First-principles data

Within PET-MAD-S 1.6 (machine-learned potential), ThLiNTe [R-3m] is found to have a G_Hill of 35.84 GPa, an E_VRH of 90.13 GPa, an elastic modulus C11 of 114.3 GPa, an elastic modulus C12 of 46.33 GPa, an elastic modulus C13 of 32.80 GPa and an elastic modulus C33 of 106.3 GPa. HfSeH2 [R3m] was studied in PET-OMAD-S (machine-learned potential), where its G_Hill equals 95.15 GPa, its E_VRH equals 227.5 GPa, its elastic modulus C11 equals 269.9 GPa, its elastic modulus C12 equals 59.81 GPa, its elastic modulus C13 equals 45.80 GPa and its elastic modulus C33 equals 277.6 GPa.